Simulation summary

Formula & Symmetry & Case & Functional & Remark & Volume [Å³ per atom] \\
\hline
intermetallic VRu$_3$ & I4/mmm & - & optPBE-vdW & - & 14 \\
intermetallic Ta$_2$Ni$_2$AlIn & P$\bar{4}$m2 & - & hybrid DFT (HSE06) & - & 17 \\
intermetallic IrCu$_{11}$ & C2/m & - & r²SCAN+rVV10 & - & 12 \\
potassium thorium selenide K$_4$ThSe$_4$ & C2/m & - & DFT (r2SCAN) & - & 37 \\
Kr & P6$_3$/mmc & at p = 8 GPa & CHGNet 0.3.0+D3(BJ) (machine-learned potential) & - & 25 \\
BaCu2Ge & P63/mmc & - & DFT-PBEsol & - & 21 \\
ordered AlAs$_{0.8}$Sb$_{0.2}$ & R$\bar{3}$m & - & DFT-PBEsol & - & 19 \\
Na2LiAg3C6 & R32 & - & hybrid DFT (HSE06) & - & 20 \\
intermetallic Fe$_5$Co$_4$Pt & P4/mmm & uniaxial strain ∥ [001]: +3.6% & EAM (force field) & doubtful: it relaxed to a cell whose proportions differ from the given one's by over 8% & 12 \\
ordered MgS$_{0.5}$Se$_{0.5}$ & Pmmn & - & DFT-PBEsol & - & 19 \\
zirconium molybdenum carbide Zr$_2$Mo$_2$C$_3$ & R$\bar{3}$m & - & PET-OMat-S (machine-learned potential) & - & 13 \\
intermetallic Rb$_3$KCa$_2$Pb$_2$ & Pm & ε$_{biax}$ = +0.5% in the (100) plane & DFT-PBEsol & - & 50 \\